HSE06@PBE gives LaSn2BiO6 [R-3, #148] a calculated smallest valence-to-conduction band gap at the same k-point of 2.381 eV.
r²SCAN gives Sn2ZnO2Cl2 [C2/m] a calculated smallest valence-to-conduction band gap at the same k-point of 2.803 eV.
MGGAC gives ordered Cd2Ge0.5Si0.5O4 [P2/m, #10] a calculated smallest valence-to-conduction band gap at the same k-point of 1.711 eV.
r2SCANh predicts that C14H8Hg2I4S6 [P-1, #2] ((001) in-plane biaxial strain of +2.25%) has a calculated smallest valence-to-conduction band gap at the same k-point of 2.755 eV.
DD-r2SCANH+SOC predicts that Li6H2ClF3 [Cm, #8] has a calculated smallest valence-to-conduction band gap at the same k-point of 7.754 eV.
HISS gives C3H6N8 [P-1] a calculated smallest valence-to-conduction band gap at the same k-point of 5.878 eV.
HSE gives Cu2CdSnSTe3 [Cm, #8] a calculated smallest valence-to-conduction band gap at the same k-point of 0.711 eV.
evGW@r2SCAN predicts that PF3 [Ama2] has a calculated smallest valence-to-conduction band gap at the same k-point of 11.59 eV and a median optical excitation energy of 18.55 eV.
HSE06+D3(BJ) predicts that Ti2HfS4Se2 [Cm, #8] (pressure: 2 GPa) has a calculated smallest valence-to-conduction band gap at the same k-point of 0.837 eV.
HSE12s predicts that KAgF2 [Pmma, #51] has a calculated smallest valence-to-conduction band gap at the same k-point of 3.632 eV.
TASK gives Sr4Hf3O10 [I4/mmm] (at 15 GPa) a calculated smallest valence-to-conduction band gap at the same k-point of 5.285 eV.
DFT-LDA predicts that Au2ZnGeSe4 [Pmn21] has a calculated smallest valence-to-conduction band gap at the same k-point of 0.309 eV.
HSE gives orthorhombic AgCNS [Pnnm] (+1% biaxial strain in the (001) plane) a calculated smallest valence-to-conduction band gap at the same k-point of 3.560 eV.
GGA-PBEsol gives ordered Zn0.8Hg0.2Se0.2Te0.8 [P1, #1] a calculated smallest valence-to-conduction band gap at the same k-point of 0.682 eV.
SCAN gives Rb2TiBr4I2 [C2/m, #12] a calculated smallest valence-to-conduction band gap at the same k-point of 1.451 eV.
GW (G₀W₀@HSE06) predicts that PbSnSe2 [P21/m, #11] has a calculated smallest valence-to-conduction band gap at the same k-point of 1.073 eV.